Simulation summary

[RPBE ΔSCF on r2SCAN+rVV10 geometries] clean Co(0001) surface, surface Co atom (bonded to 9 Co, and to 2 F of the adsorbate; 0.1 Å above the adsorbate-free surface's top heavy atom) beside the adsorbed product of the step WF5* → WF4* + F* (earlier: WF6 dissociates at its bond to F), adsorption density 1.19 nm⁻² (remark: its lab check passed, but had no case like this; the product may have lower forms; about the mean of a spin-split line): core-level Co 2p3/2 binding-energy shift (relative to the substrate's own line) = -0.14 eV
[RPBE ΔSCF on r2SCAN+rVV10 geometries] clean Pt(111) surface, Co atom (in C6H5CoO; bonded to 6 C, and to 2 Pt of the surface) of the adsorbed product of the step CoCp(CO)2 → Co(C5H5)(CO)* + CO*, adsorption density 0.94 nm⁻² (remark: not checked against measurements; not fully relaxed in its magnetic state; the product may have lower forms; less sure for a transition metal in a compound): core-level Co 2p3/2 binding-energy shift (relative to Co bonded to 7 C in gaseous CoCp(CO)2, after adding the adsorbate-free surface's work function) = -2.18 eV
[PBEsol ΔSCF on r2SCAN+rVV10 geometries] clean CoSi2(111) with the surface stacking sequence Si/Co/Si, surface Co atom (bonded to 7 Si, and to Hf of the adsorbate; 0.6 Å below the adsorbate-free surface's top heavy atom; one of 3 alike) beside intact adsorbed HfCp(NMe2)3, adsorption density 0.91 nm⁻² (remark: its lab check passed, but had no case like this; partly dissociated, with a bond stretched by over 18%): core-level Co 2p3/2 binding-energy shift (relative to the substrate's own line) = -0.14 eV
[r2SCAN ΔSCF on r2SCAN+rVV10 geometries] bare β-Si3N4(0001), Co atom (in C12H9Co2O6; bonded to 5 C and Co; one of 2 alike) of reacted dicobalt hexacarbonyl tert-butylacetylene (split into C12H9Co2O6 (on N and Si) and H (on N)), coverage 0.67 per nm² (remark: not checked against measurements; the surface is metastable, as it has a lower form; other products may be lower; less sure for a transition metal in a compound): core-level Co 2p3/2 binding-energy shift (relative to Co bonded to 5 C and Co in gaseous CCTBA) = -0.93 eV, initial-state part of the Co 2p3/2 shift (relative to Co bonded to 5 C and Co in gaseous CCTBA) = 0.15 eV, final-state (screening) part of the Co 2p3/2 shift (relative to Co bonded to 5 C and Co in gaseous CCTBA) = -1.08 eV
[r2SCAN ΔSCF on r2SCAN+rVV10 geometries] pristine α-Al2O3(0001), Co atom (in C11H10Co2O5; bonded to 5 C and Co, and to Al of the surface) of the adsorbed product of the step CCTBA → CO* + C11H10Co2O5* (CCTBA dissociates at its Co-C bond), adsorption density 0.73 nm⁻² (remark: not checked against measurements; the product may have lower forms; less sure for a transition metal in a compound): core-level Co 2p3/2 binding-energy shift (relative to Co bonded to 5 C and Co in gaseous CCTBA) = -1.01 eV, initial-state part of the Co 2p3/2 shift (relative to Co bonded to 5 C and Co in gaseous CCTBA) = -0.14 eV, final-state (screening) part of the Co 2p3/2 shift (relative to Co bonded to 5 C and Co in gaseous CCTBA) = -0.87 eV
[r2SCAN ΔSCF on r2SCAN+rVV10 geometries] clean Ir(111) surface, Co atom (in C11H10Co2O5; bonded to 5 C and Co) of the adsorbed product of the step CCTBA → CO* + C11H10Co2O5* (CCTBA dissociates at its Co-C bond), adsorption density 0.98 nm⁻² (remark: not checked against measurements; the product may have lower forms; a charge-transfer final state, so the main line may lie higher; less sure for a transition metal in a compound): core-level Co 2p3/2 binding-energy shift (relative to Co bonded to 5 C and Co in gaseous CCTBA, after adding the adsorbate-free surface's work function) = -1.66 eV, final-state (screening) part of the Co 2p3/2 shift (relative to Co bonded to 5 C and Co in gaseous CCTBA, after adding the adsorbate-free surface's work function) = -2.19 eV